Computed values

distorted cubic TaN(100) without adsorbates, Cl atom (bonded to Mo, and to Ta of the surface; Cl-Mo 2.42 Å, Cl-surface Ta 2.40 Å) of intact adsorbed MoOCl4, coverage 0.65 per nm² by r²SCAN ΔSCF on r²SCAN+rVV10 geometries (remark: its lab check passed, but had no case like this; the thin slab distorts; the surface is metastable, as it has a lower form; partly dissociated, with a bond stretched by over 18%; the slab is probably too thin, so it may be 0.4 eV off; at best metastable, as a reacted form is lower) → Cl 2p3/2 core-level binding energy (CLBE, Fermi-level reference, aligned to one measured peak) 199.32 eV
monoclinic HfO₂ (space group #14), Si–Si defect pair (Si_Hf–Si_Hf), net spin 1 μB at charge -1 and 0 μB at charge -2 by DD-r²SCAN (remark: one charge is never the lowest (negative U); the host also self-traps holes; such values missed their lab check) → spectral width of the emission at T = 0 K (h⁺ capture, initial q = -2) 0.62 eV
Sc/F co-substituted polar orthorhombic Hf₀.₅Zr₀.₅O₂, Sc at 3.12% of the cation sublattice and F at 1.56% of the anion sublattice, stress-free, one quasi-random Zr16Hf15ScO63F cell, single domain, axis 1 the long one and 3 along the polarization as counted from fluorite by r²SCAN+rVV10 (remark: not checked against measurements) → d33 -2.2 pm/V, d31 -2.4 pm/V, d32 -2.4 pm/V, d15 -2.7 pm/V, d24 7.1 pm/V, d33,f of a substrate-clamped film along the c axis -3.75 pm/V
bare Ru(0001), ordered monolayer of the carboxylic acid C19H38O2 (R-COOH → RCOO* + ½ H2, R = octadecyl), 4.54 molecules per nm², 2 per cell by optB88-vdW on rev-vdW-DF2 geometries (remark: not checked against measurements; noisy by about 0.05 eV) → WF of the uncoated surface 5.31 eV
anatase TiO₂, Ti vacancy (V_Ti), net spin 0 μB at charge -2 and 1 μB at charge -3, in a metastable form at charge -2 by HISS (remark: one charge is never the lowest (negative U); a lower electronic state was found; one vibration describes it poorly; the carrier changes its orbital on the way; the host also self-traps holes; from an extrapolated curve; such barriers missed their lab check, and real ones can be far lower) → activation barrier for capture of a hole at charge -3, Marcus model 0.25 eV
aqueous reaction Ti(OH)₃-NHTi(OH)₃ + Cl⁻ (Ti–N cleavage, cluster model of an oxidized Ti nitride surface), 3 further explicit waters, etchant at 1 mol/L, a path on which the metal first binds the new group by ωB97M-V/SMD//B3LYP-D4 (remark: this method missed its lab check; includes the metal's uptake of water; the metal may hold too few waters; forms with a further bridge, which can be much lower, were left out) → Gibbs free energy of the reactant complex relative to the separated reactants at 25 °C -25.0 kJ/mol, activation free energy from the separated reactants to the first transition state (Ti–Cl bond formation) at 25 °C -1.1 kJ/mol, free energy at 25 °C of the intermediate with the bond unbroken and a new non-aqua ligand on the metal centre, relative to the isolated reactants -19.4 kJ/mol, ΔG_TS2 relative to the free reactants (Ti-N breaking, T = 25 °C) 7.9 kJ/mol, ΔG(separated reactants → product complex) at 25 °C -75.8 kJ/mol
α-Al2O3 (space group R-3c), Ga on Al's site next to Mg on Al's site, charge 0, spin 1/2, about C1 symmetry, nucleus: Ga with 5 O at 1.84 to 2.08 Å, part of the defect, 2.33 Å from the atom with the most spin by r²SCAN on HSE06 geometries (remark: the isotropic part lacks core polarization; in a test radical the isotropic part was over 25% off the all-electron value) → A_iso(⁶⁹Ga) -59.6 MHz, dipolar hyperfine coupling T(⁶⁹Ga) (A∥ = A_iso + 2T) 1.61 MHz
substitutional N at a top-layer Sc site of the Sc-terminated ScSi(010) surface, axes c < a < b, N relaxes off the site by rev-vdW-DF2 (remark: this method missed its lab check on pure metals; metastable, as the impurity lies lower away from the site) → substitution energy of N for Sc (N referenced to gas-phase NH₃ minus 3/2 H₂, Sc to solid Sc) 2.16 eV